First-principles data

According to DFT-r2SCAN, Sn₇TiMg₈N₁₆ [No. 26] has a bulk modulus of 136 GPa. According to DFT-r2SCAN, TaIrAl [Cmcm] has a bulk modulus of 244 GPa. According to DFT-r2SCAN, AgLaO₂ [No. 194] has a bulk modulus of 99 GPa. According to DFT-r2SCAN, Co₄CaSr₃N₄ [No. 47] has a bulk modulus of 93 GPa. At the DFT-r2SCAN level, WRb₂O₂F₄ [No. 2] shows a bulk modulus of 28 GPa. At the r²SCAN+rVV10 level, K2In2TeS3 [C2/c] shows a bulk modulus of 22 GPa. According to DFT-r2SCAN, AlGa₂Be₈Ag₃O₁₄ [No. 164] has a bulk modulus of 195 GPa. At the DFT-r2SCAN level, WTaC₂ [No. 194] shows a bulk modulus of 363 GPa.